{"compound": "monoclinic NaCd2InSe3S", "space_group": "Cm", "method": "MACE-MPA-0+D3(BJ) (machine-learned potential)", "VRH shear modulus G [GPa]": 9.60, "Young's modulus (Voigt–Reuss–Hill average) [GPa]": 26.64, "VRH Poisson's ratio": 0.388, "polycrystalline P-wave velocity [km s⁻¹]": 3.372, "aggregate shear-wave velocity VS [km s⁻¹]": 1.442, "elastic-constant Debye temperature TD [K]": 159.0}
{"compound": "tetragonal ZrPdNiSi2", "space_group": "I-4m2", "method": "SevenNet-0 (machine-learned potential)", "VRH shear modulus G [GPa]": 44.58, "Young's modulus (Voigt–Reuss–Hill average) [GPa]": 123.4, "c11 [GPa]": 204.3, "c12 [GPa]": 155.3, "c13 [GPa]": 157.7, "c33 [GPa]": 257.8}
{"compound": "rhombohedral KAlSbH", "space_group": "R3m", "method": "PET-OMat-S (machine-learned potential)", "VRH shear modulus G [GPa]": 12.38, "Young's modulus (Voigt–Reuss–Hill average) [GPa]": 31.76, "c11 [GPa]": 58.67, "c12 [GPa]": 21.49, "c13 [GPa]": 7.68, "c33 [GPa]": 37.59}
{"compound": "MgRhNiIn", "space_group": "F-43m", "method": "MACE-MPA-0 (machine-learned potential)", "VRH shear modulus G [GPa]": 41.93, "Young's modulus (Voigt–Reuss–Hill average) [GPa]": 112.5, "c11 [GPa]": 140.0, "c12 [GPa]": 107.0, "c44 [GPa]": 76.82, "VRH Poisson's ratio": 0.341}
{"compound": "cubic Ni2In", "space_group": "Fd-3m", "method": "MACE-MPA-0 (machine-learned potential)", "VRH shear modulus G [GPa]": 37.59, "Young's modulus (Voigt–Reuss–Hill average) [GPa]": 102.0, "c11 [GPa]": 158.4, "c12 [GPa]": 99.03, "c44 [GPa]": 44.00, "VRH Poisson's ratio": 0.357}
{"compound": "orthorhombic CdZn3STe3", "space_group": "Amm2", "method": "Stillinger-Weber (force field)", "VRH shear modulus G [GPa]": 24.84, "Young's modulus (Voigt–Reuss–Hill average) [GPa]": 65.30, "maximum zone-centre phonon frequency ω_max of the modelled cell [cm⁻¹]": 408.7, "VRH Poisson's ratio": 0.315, "polycrystalline P-wave velocity [km s⁻¹]": 4.094, "aggregate shear-wave velocity VS [km s⁻¹]": 2.129}
{"compound": "tetragonal Pd5Ag2Cu", "space_group": "I4/mmm", "method": "EAM (force field)", "VRH shear modulus G [GPa]": 43.98, "Young's modulus (Voigt–Reuss–Hill average) [GPa]": 121.3, "c11 [GPa]": 243.9, "c12 [GPa]": 109.6, "c13 [GPa]": 148.9, "c33 [GPa]": 195.5}
{"compound": "triclinic AgAlSnTe3S", "space_group": "P1", "method": "MACE-MPA-0+D3(BJ) (machine-learned potential)", "VRH shear modulus G [GPa]": 12.68, "Young's modulus (Voigt–Reuss–Hill average) [GPa]": 33.42, "maximum zone-centre phonon frequency ω_max of the modelled cell [cm⁻¹]": 374.7, "AgAlSnTe4–AgAlSnS4 mixing energy (I-4 endmembers as reference) [meV per atom]": 19.44, "VRH Poisson's ratio": 0.317, "polycrystalline P-wave velocity [km s⁻¹]": 2.996}